Simulation summary

Formula; Case; Theory; Remark; ¹⁷⁷Hf A-tensor eigenvalue of smallest magnitude [MHz]; Principal component of A(¹⁷⁷Hf) with the second-largest magnitude [MHz]; Largest-magnitude principal value of the ¹⁷⁷Hf hyperfine tensor [MHz]
m-HfO2; W-vacancy pair (W(Hf)–V(O)), charge +1, spin 1/2, on the O site with 4 Hf at a mean 2.20 Å, about C1 symmetry, nucleus: Hf with 7 O at 2.03 to 2.25 Å, 3.34 Å from the atom with the most spin; hybrid DFT (HSE06); "hardly checked against measurements for such a metal; the isotropic part lacks core polarization"; 10.8; 11.3; 12.5